First-principles data

| Crystal | Symmetry | Theory | Result |
|---|---|---|---|
| MnCu2Zn | Pmn2_1, No. 31 | r2SCAN | max. atomic-sphere spin moment ms 3.86 μB |
| LiNbO3-type MnSnO3 | - | r2SCAN+U | max. atomic-sphere spin moment ms 4.18 μB; splitting between spin-up and spin-down bands averaged over the top 1 eV of filled states 0.033 eV; average spin splitting in the lowest 1 eV of unoccupied states 0.00 eV; relative energy of the lowest-lying non-altermagnetic spin structure (lowest altermagnet taken as zero) 4.5 meV per magnetic atom |
| Y2ZrZn | P4/mmm, No. 123 | r2SCAN | max. atomic-sphere spin moment ms 0.65 μB |
| Cs2PaI4Br2 | C2/m, No. 12 | r2SCAN+rVV10 | max. atomic-sphere spin moment ms 0.98 μB |
| Co2C | Pnnm, No. 58 | r2SCAN | max. atomic-sphere spin moment ms 0.69 μB |
| MgFe2CoC | P4/mmm | r2SCAN | max. atomic-sphere spin moment ms 2.25 μB |
| NiAuGa2Te4 | I-4, No. 82 | r2SCAN+rVV10 | max. atomic-sphere spin moment ms 0.68 μB |
| Cs2Ce2USe6 | C2/m, No. 12 | r2SCAN+rVV10 | max. atomic-sphere spin moment ms 2.00 μB |
| Rb2NiRhF6 | I4/mmm, No. 139 | r2SCAN+U | max. atomic-sphere spin moment ms 1.71 μB |
| Ti4V9Al11 | Cmmm, No. 65 | r2SCAN | max. atomic-sphere spin moment ms 1.64 μB; relative energy of the lowest-lying non-altermagnetic spin structure (lowest altermagnet taken as zero) -93 meV per magnetic atom |
| CaW(PO4)2 | C2/m, No. 12 | r2SCAN+U | max. atomic-sphere spin moment ms 0.92 μB |
| LaFe6Sn6 | P6/mmm, No. 191 | r2SCAN | max. atomic-sphere spin moment ms 2.85 μB; relative energy of the lowest-lying non-altermagnetic spin structure (lowest altermagnet taken as zero) -273 meV per magnetic atom |
| MoCo2Ge3 | Pmc2_1, No. 26 | r2SCAN | max. atomic-sphere spin moment ms 1.12 μB; relative energy of the lowest-lying non-altermagnetic spin structure (lowest altermagnet taken as zero) -19 meV per magnetic atom |
| ZnMn4O8 | R-3m, No. 166 | r2SCAN+U | max. atomic-sphere spin moment ms 4.14 μB |
| C2H6MnO6S | Fddd, No. 70 | r2SCAN+U+rVV10 | max. atomic-sphere spin moment ms 4.28 μB; relative energy of the lowest-lying non-altermagnetic spin structure (lowest altermagnet taken as zero) -1.0 meV per magnetic atom |
| Hf3Co2Zn | P4/mmm, No. 123 | r2SCAN | max. atomic-sphere spin moment ms 1.49 μB |
| CsCuRuF6 | C2/c, No. 15 | r2SCAN | max. atomic-sphere spin moment ms 0.69 μB; splitting between spin-up and spin-down bands averaged over the top 1 eV of filled states 0.045 eV; average spin splitting in the lowest 1 eV of unoccupied states 0.016 eV; relative energy of the lowest-lying non-altermagnetic spin structure (lowest altermagnet taken as zero) 0.9 meV per magnetic atom |
| RbNa2PbF8 | P2/m | r2SCAN | max. atomic-sphere spin moment ms 0.48 μB |
| Ba3Mn2PtO9 | R-3m, No. 166 | r2SCAN+U | max. atomic-sphere spin moment ms 2.60 μB |
| MnPt2Cu6 | C2/m, No. 12 | r2SCAN | max. atomic-sphere spin moment ms 3.89 μB |
| Mn(N2H4)(SO4) | Pccn, No. 56 | r2SCAN | max. atomic-sphere spin moment ms 4.24 μB; splitting between spin-up and spin-down bands averaged over the top 1 eV of filled states 0.004 eV; average spin splitting in the lowest 1 eV of unoccupied states 0.002 eV; relative energy of the lowest-lying non-altermagnetic spin structure (lowest altermagnet taken as zero) 0.5 meV per magnetic atom |
| Mn2ZrF8·6H2O | C2/c, No. 15 | r2SCAN+U+rVV10 | max. atomic-sphere spin moment ms 4.25 μB; relative energy of the lowest-lying non-altermagnetic spin structure (lowest altermagnet taken as zero) -0.1 meV per magnetic atom |
| BiMnPtO6 | P4_2nm, No. 102 | r2SCAN | max. atomic-sphere spin moment ms 2.96 μB; relative energy of the lowest-lying non-altermagnetic spin structure (lowest altermagnet taken as zero) -1.2 meV per magnetic atom |
| Ti13Sn3 | Amm2 | r2SCAN | max. atomic-sphere spin moment ms 0.76 μB |
| KFeF4 | Pnma, No. 62 | r2SCAN+U | max. atomic-sphere spin moment ms 4.03 μB; relative energy of the lowest-lying non-altermagnetic spin structure (lowest altermagnet taken as zero) 0.0 meV per magnetic atom |
| Mn2Pd6Au | Fmmm, No. 69 | r2SCAN | max. atomic-sphere spin moment ms 4.17 μB |
| ZnMoF5 | C2/c, No. 15 | r2SCAN+U | max. atomic-sphere spin moment ms 1.73 μB; splitting between spin-up and spin-down bands averaged over the top 1 eV of filled states 0.008 eV; average spin splitting in the lowest 1 eV of unoccupied states 0.069 eV; relative energy of the lowest-lying non-altermagnetic spin structure (lowest altermagnet taken as zero) -0.1 meV per magnetic atom |
| K2Au2UTe4 | C2/m | r2SCAN+rVV10 | max. atomic-sphere spin moment ms 2.23 μB |
| FeCoGaAl | I-4m2 | r2SCAN | max. atomic-sphere spin moment ms 2.10 μB |
| NaPb2MnF11 | C2/m, No. 12 | r2SCAN+U | max. atomic-sphere spin moment ms 4.14 μB |
| CaU2O6 | Immm, No. 71 | r2SCAN+U | max. atomic-sphere spin moment ms 0.89 μB |
| YVF5 | C2/c, No. 15 | r2SCAN+U | max. atomic-sphere spin moment ms 2.24 μB; splitting between spin-up and spin-down bands averaged over the top 1 eV of filled states 0.009 eV; average spin splitting in the lowest 1 eV of unoccupied states 0.039 eV; relative energy of the lowest-lying non-altermagnetic spin structure (lowest altermagnet taken as zero) 0.0 meV per magnetic atom |